Calculated properties

| crystal | symmetry | system | functional | remark | result |
|---|---|---|---|---|---|
| clean Si(001)-2×1 | - | reaction GeH4(g) → GeH3* + H* (dissociative adsorption) at the two atoms of one dimer (bare Si and bare Si), 2.36 nm² cell | transition-state theory on HSE06-D3(BJ)//r2SCAN+rVV10 | r2SCAN+rVV10 missed its lab check on barriers | base-10 logarithm of the per-site rate (s⁻¹, per free site) of barrier crossing from the gas at 1 Torr and 400 °C 3.9; base-10 logarithm of the per-site rate (s⁻¹, per free site) of barrier crossing from the gas at 1 Torr and 600 °C 3.7; base-10 logarithm of the per-site rate (s⁻¹, per free site) of barrier crossing from the gas at 1 Torr and 800 °C 3.7; base-10 logarithm of the per-site rate (s⁻¹, per free site) of barrier crossing from the gas at 1 Torr and 1000 °C 3.6; log10 k (s⁻¹) for barrier crossing from the adsorbed state, 400 °C 9.8; log10 k (s⁻¹) for barrier crossing from the adsorbed state, 600 °C 10.3 |
| aqueous cleavage of the Si-N bond of Si(OSi(OH)3)(OH)2-NHSiH3 (a cluster model of nitride with silica on it) by water | - | pure water, 3 explicit water molecules added, via the associative pathway | PBE0-D3(BJ)/SMD//B3LYP-D4 | this method missed its lab check | Gibbs free energy of association of the separated reactants into the reactant complex at 25 °C -3.5 kJ mol⁻¹; Gibbs free energy change at 25 °C from the separated reactants to transition state 1 (Si-O bond-forming step) 72.0 kJ mol⁻¹; G_rel of the 1st intermediate (adduct, T = 25 °C, referenced to separated reactants) 64.3 kJ mol⁻¹; G(INT2, adduct) − G(separated reactants) at 25 °C 18.0 kJ mol⁻¹; Gibbs energy ΔG of the Si–N bond-breaking transition state TS3 at 25 °C referenced to infinitely separated reactants 22.8 kJ mol⁻¹; Gibbs free energy change from the separated reactants to the product complex at 25 °C -30.3 kJ mol⁻¹ |
| cubic HfB12 | Fm-3m, no. 225 | - | RPBE//rev-vdW-DF2 | not checked against measurements | Δ_fG at T = 200 °C within the harmonic approximation -0.196 eV per atom; Δ_fG at T = 300 °C within the harmonic approximation -0.199 eV per atom; Δ_fG at T = 400 °C within the harmonic approximation -0.201 eV per atom |
| amorphous In-Ga-Zn oxide (In:Ga:Zn = 2:1:1) | - | O atom (bonded to 3 In and 1 Zn; 2.81 Å from the defect) at an O vacancy holding two H (charge +2; as one H on metal and a hydroxyl; the missing O was bonded to 2 In and 2 Zn; nearest metals Zn at 1.9 Å, In at 2.2 Å, In at 2.2 Å, Zn at 2.6 Å and Zn at 3.5 Å) | HSE06 on r2SCAN geometries | such values missed their lab check; a learned potential made the glass | ¹⁷O quadrupole coupling C_Q (eQV_zz/h) -1.20 MHz |
| β-Si3N4 | - | Si interstitial, charge -3, spin 1/2, about C3h symmetry, nucleus: N with 3 Si at 1.73 to 1.82 Å, 2.73 Å from the atom with the most spin, mean of 3 alike | DD-PBE0 on HSE06 geometries | - | ¹⁴N isotropic hyperfine coupling constant -0.29 MHz; ¹⁴N anisotropic hyperfine constant b (A∥ = a + 2b) 0.26 MHz; C_Q(¹⁴N) -2.45 MHz; N↑ − N↓ in the atom's Voronoi cell 0.006 electrons |
| MoSi2-type Ti2Pd | I4/mmm | r2SCAN structure | LAK + Boltzmann transport with a constant mean free path | the same calculation in r2SCAN missed its lab check | n_H(295 K) from the magnitude of the mean Hall coefficient 16.2 ×10²² cm⁻³; μ_H/λ at 295 K (mean free path λ in nm) 0.345 cm² V⁻¹ s⁻¹ |
| free-standing (110) slab of tetragonal (P42/nmc) HfO2 with 6 cation layers | - | Miller indices referred to a 3.6 × 3.6 × 5.2 Å cell, 1 HCl adsorbed per 26 Å² surface cell on each side | HSE06 on r2SCAN+rVV10 geometries | not checked against measurements; the film left that phase as it relaxed, and what it became depends on the search; the bare film was held to its symmetry | adsorption energy per HCl relative to the bare film (negative if favorable) -3.037 eV |
| a-InGaZnO (In:Ga:Zn = 4:1:1) | - | In atom (bonded to 5 O; to 6 O without the defect; 2.67 Å from the defect) at an O vacancy (charge +2; the missing O was bonded to 3 In and 1 Ga; nearest metals In at 2.2 Å, Ga at 2.2 Å, In at 2.4 Å, In at 2.7 Å and Zn at 3.0 Å) | LAK on r2SCAN geometries | such values missed their lab check, which had only other elements; a learned potential made the glass; includes a lasting rearrangement of the glass | C_Q(¹¹⁵In) -214 MHz |
| diamond (C) | - | Au in an interstitial position | DD-RSH-CAM | a lower state may be missing; not converged with the cell's size; spin-orbit coupling matters here, and is left out; less sure for a partly filled d or f shell; the guest may have taken a host atom's site; this method missed its lab check | double donor level (2+/+) above E_v 0.58 eV; double donor level (2+/+) below E_c 4.98 eV |
| low-density amorphous InGaZnO4 (5.24 g/cm³) | - | In atom (with a share of the trapped electrons; neighbours O at 2.09, 2.14 and 2.18 Å; nearest metal In at 2.90 Å; 3.9 Å from the defect) at an O vacancy holding one H (charge -1; as H on metal; the missing O was bonded to 2 Ga and 1 Zn; nearest metals Ga at 1.8 Å, Ga at 1.9 Å, Zn at 2.4 Å, Zn at 3.1 Å and Zn at 3.3 Å) | DFT-r2SCAN | a learned potential made the glass; metals trap two of the electrons, and in HSE06 such forms are almost never as stable as charge +1 | s-electron gain inside the atomic sphere vs. the same atom with no defect 0.18 |
| Li–Pt pair (neutral atoms, isolated) | - | lowest state found, positive when the dipole vector (− to +) points toward Pt | scalar-relativistic r2SCAN | - | electric dipole moment at an internuclear distance of 0.125 Å -0.47 D; electric dipole moment at an internuclear distance of 0.15 Å -0.48 D; electric dipole moment at an internuclear distance of 0.2 Å -0.57 D; electric dipole moment at an internuclear distance of 0.25 Å -0.70 D; electric dipole moment at an internuclear distance of 0.3 Å -0.85 D; electric dipole moment at an internuclear distance of 0.35 Å -0.93 D |
| bare AlN(10-10) | - | Si atom (bonded to 3 C and Cl) of intact adsorbed SiMe3Cl, coverage 1.08 per nm² | HSE06 ΔSCF on r2SCAN+rVV10 geometries | not checked against measurements; at best metastable, as a reacted form is lower | Si 2p3/2 XPS chemical shift vs. Si bonded to 3 C and one Cl in gas-phase TMCS 0.00 eV |
| unsupported 6-cation-layer HfO2 (-111) slab cleaved from the monoclinic P21/c phase | - | 2 substitutional Sc (surface-layer Hf site) and 1 V_O per 44 Å² supercell, clean slab | PBEsol on r2SCAN+rVV10 geometries | the same calculation in r2SCAN+rVV10 missed its lab check | segregation energy from the film's middle (negative if favorable) -0.677 eV per Sc |
| Cl⁺ fragment ion production via e⁻ + TiClBr2 → TiBr2 + Cl⁺ + 2e⁻ in the gas phase | - | - | B2GP-PLYP-D3(BJ)//ωB97X-D3(BJ) | not checked against measurements | 0 K thermochemical limit for the reaction 17.33 eV |
| hydrogenated amorphous silicon carbonitride (SiCN:H) with 39% H (modelled as Si36N22C28H54) | - | reaction Si-N + HBr → Si-Br + H-N of one molecule with one Si-N bond, at one 1.77 Å bond picked as typical, with the attacked Si bonded to 3 N and 1 C, and the leaving N to 3 Si at angles of 118° and 122° to the bond, with the molecule beside it, before it reacts | r2SCAN+rVV10 | the glass is a bond-switching model; the molecule is no longer intact at the start | net Bader charge of the silicon atom under attack 2.99 e; atoms-in-molecules (AIM) net charge of the leaving nitrogen -2.04 e; Bader effective charge of the Br atom originating from the molecule -0.76 e; QTAIM charge of the transferred H atom 0.46 e |
| gaseous (SiH2O)3 | - | name: cyclotrisiloxane | r2SCAN-D4//ωB97X-D3(BJ) | - | AIE 10.07 eV |
| Al(CH3)I2 adsorbed on Al-terminated θ-CuAl2(001) | - | - | optB88-vdW//rev-vdW-DF2 | the same calculation in rev-vdW-DF2 missed its lab check on binding energies | harmonic Gibbs free energy of adsorption at 10 Pa and 200 °C -0.67 eV; harmonic Gibbs free energy of adsorption at 10 Pa and 300 °C -0.40 eV; harmonic Gibbs free energy of adsorption at 10 Pa and 400 °C -0.13 eV |
| tetragonal ZrTi2Ga4 | I4/mmm, no. 139 | r2SCAN-optimized geometry | PBEsol + Boltzmann transport with a constant relaxation time | the same calculation in r2SCAN missed its lab check on Hall coefficients for a constant mean free path; so anisotropic that a polycrystal's value can lie far from the mean | ordinary Hall coefficient for B ∥ a and ω_cτ ≪ 1 at 295 K (R_H < 0 for electrons) 2.80 ×10⁻¹⁰ m³/C; low-field ordinary Hall coefficient R_H at 295 K for B ∥ c 3.60 ×10⁻¹⁰ m³/C; direction-averaged initial slope dρ_H/dB of the ordinary Hall resistivity at 295 K (negative if electron-like) 3.06 ×10⁻¹⁰ m³/C |
| CuAu-I ordered InGaAs2 | P-4m2 | Ru on Ga's site, an ordered alloy, in its lowest form at each charge | DD-r2SCAN | not checked against measurements | donor level (+/0) above E_v 0.55 eV; dε(+1/0)/dP, referenced to the VBM -7 meV/GPa; d[E_C − ε(+1/0)]/dP 106 meV/GPa |
| gas-phase dissociative ionization e⁻ + Te(NH2)(NEtMe) → Te(NEtMe)⁺ + NH2 + 2 e⁻ | - | - | B2GP-PLYP-D3(BJ)//ωB97X-D3(BJ) | not checked against measurements; a ground state's spin is unsure | 0 K thermochemical limit for the reaction 9.45 eV |
| N-doped amorphous Ga-Zn-O (one N_O, Ga:Zn = 1:5) | - | first shell of the O site before the defect is introduced: Ga at 1.80 Å, Zn at 1.89 and 1.98 Å | HISS | a learned potential made the glass; not checked against measurements, and a related check on crystals missed; a single hole may be bound too weakly; one site in one model | correlation energy U 1.75 eV |
| gaseous Al(tBu) | - | name: (tert-butyl)aluminium | r2SCAN-D4//ωB97X-D3(BJ) | this method's mean absolute error is over its lab check's limit | vertical IE 7.01 eV |
| the aqueous cleavage of the In-As bond of In(OH)2(H2O)-AsH2 (a cluster model of InAs) by acetic acid | - | 3 further explicit waters, etchant at 1 mol/L, a path on which the metal first binds the new group | LC-ωPBE-D3(BJ)/SMD//B3LYP-D4 | this method missed its lab check; includes the metal's uptake of water; the metal may hold too few waters | free energy of intermediate 3 with respect to the isolated reactants at 25 °C (bond not yet cleaved, metal bearing a new group other than water) -2.0 kJ mol⁻¹; Gibbs free energy change from the separated reactants to the product complex at 25 °C -3.8 kJ mol⁻¹ |
| gaseous GeMeF | - | name: fluoro(methyl)germanium | ωB97M-V//ωB97X-D3(BJ) | not checked against measurements | vertical IE 9.28 eV; AIE 9.02 eV; VEA 0.45 eV; EA_adiab 0.58 eV; VDE (anion) 0.68 eV |
| c-BN | - | Sb on the B site | DD-RSH-CAM | - | E_ZPL (hole capture, initial charge +1) 4.45 eV; relaxation energy for hole capture in charge state +1 1.01 eV; mean phonon energy E_ph for capture of a hole by the +1 charge state 109 meV; lower limit of the Huang-Rhys parameter for hole capture at q = +1 9.3; classical barrier for nonradiative hole capture in charge state +1 2.92 eV; E_em (radiative h⁺ capture, initial charge +1) 3.44 eV |
| MoO2I2 adsorbed on Mo(110) precovered with 23.2 B per nm² | - | 1.12 nm² cell | optB88-vdW//rev-vdW-DF2 | the same calculation in rev-vdW-DF2 missed its lab check on clean surfaces | energy of adsorption (negative = exothermic) -1.72 eV |
| reaction Ru(PhEt)(chd)* + O* → Ru(PhEt)* + cyclo[CH(O)CH2CH2CHCHCH]* on Ru(0001) precovered with 7.5 O per nm² | - | 1.59 nm² cell, PhEt: ethylbenzene, chd: 1,3-cyclohexadiene | harmonic transition-state theory on RPBE//rev-vdW-DF2 | only an estimate, as no saddle converged; may be too fast, as any rise to the separated fragments isn't counted | base-10 logarithm of the per-site forward rate constant in s⁻¹ at 200 °C and unit coverages -3.8; base-10 logarithm of the per-site forward rate constant in s⁻¹ at 300 °C and unit coverages -0.7; base-10 logarithm of the per-site forward rate constant in s⁻¹ at 400 °C and unit coverages 1.4 |
| TiN(100) (clean surface) | - | reaction triazole → C2H3N3* (with its ring open; triazole = 1,2,4-triazole), simulation cell cross-section 1.16 nm² | r2SCAN+rVV10 | - | N-N separation in the transition state, bond broken in the reaction 1.80 Å; TS imaginary frequency (lower bound) 806 cm^-1 |
| O vacancy with added N near the amorphous HfO2/amorphous In2O3 interface | - | at a depth of 1.0 Å in amorphous HfO2 from interface 1 | TASK | one site in one model; a metastable level in HSE06; includes a wider rearrangement of the stack; the same calculation in HSE06 missed its lab check | (+4/+3) charge transition level above the a-In2O3 VBM 1.32 eV; (+3/+2) charge transition level above the a-In2O3 VBM 1.28 eV; (+2/+1) charge transition level above the a-In2O3 VBM 0.78 eV |
| hexagonal LaNiSb | P63/mmc, no. 194 | r2SCAN-optimized geometry | DFT-r2SCAN | - | G/A (ballistic) across (0001) 0.109 ×10¹⁵ S/m²; G/A (ballistic) across (10-10) 0.216 ×10¹⁵ S/m²; G/A (ballistic) across (11-20) 0.213 ×10¹⁵ S/m²; G/A (ballistic) across (10-11) 0.206 ×10¹⁵ S/m² |
| oxidation of the Si-Si linkage in Si(OH)F2-SiH3 (a molecular model of silicon) in aqueous media with H2O2 as the oxidant | - | 3 more waters included explicitly, 1 mol dm⁻³ etchant, oxidation proceeds stepwise | ωB97M-V/SMD//B3LYP-D4 | this method missed its lab check | activation free energy at 25 °C (largest rise from the reactants or any earlier minimum) 75.8 kJ mol⁻¹; log10 k (Eyring, per bond, k in s⁻¹, 25 °C, 1 M etchant) -0.5; dilute-limit log k at 25 °C (k = second-order Eyring rate constant per bond in M⁻¹ s⁻¹) -0.5 |
| [NbOF(OH)4]²⁻ in aqueous solution | - | S = 0 state in an octahedral environment | ωB97M-V/SMD//B3LYP-D4 with no outer waters | - | HOMO eigenvalue -9.855 eV; orbital energy of the possibly diffuse LUMO 0.911 eV; continuum-model energy of solvation -913.9 kJ mol⁻¹; μ about the COM 5.12 D |